DFT results

HSE06 hybrid DFT gives Ge$_\text{i}^{0}$ in SrGeN$_2$ (#14) (32-atom supercell, referenced to the pure elements) a ΔE$_f$ of 4.28 eV.